Simulation summary

| Compound | System | Functional | Remark | ΔRA relative to the clean boundary [fΩ m²] | Specific resistance [fΩ m²] | Electron reflection coefficient R (mean) [%] | Specific Landauer conductance (per unit area) [×10¹⁵ S/m²] |
|---|---|---|---|---|---|---|---|
| W solute at the Σ13(431)[-111] symmetric tilt grain boundary of fcc Cu | on Cu sites, solute coverage 1.02 atoms/nm² | PBEsol + Landauer transport | the same calculation in r2SCAN missed its lab check on pure metals' clean boundaries; may not be converged | 0.265 | 0.406 | 32.0 | 0.7878 |